First-principles data

We ran r²SCAN on the Sb_Ru defect in B2 VRu (space group Pm-3m) (1 in 16) and found that its lattice constant a is 3.003 Å, its mean distance from the doped site to its 8 nearest neighbours is 2.613 Å and its change in volume per atom is 1.701 %.
We ran r²SCAN on Ni substituting for Ga in InGa2AlSb4 (space group P-42m) (1 in 8) and found that its substitution energy is 1.59 eV.
When Rb substituting for Ba in BaPdAlSi2 (space group I-4m2) (1 in 5) is calculated with PBEsol, the density of states within about 0.4 eV of the Fermi level is 0.297 states/eV per atom.
We ran vdW-DF3-opt1 on the (001) face of RuRhTe4 (space group P21/c) (12.8 Å film) and found that its work function is 4.74 eV.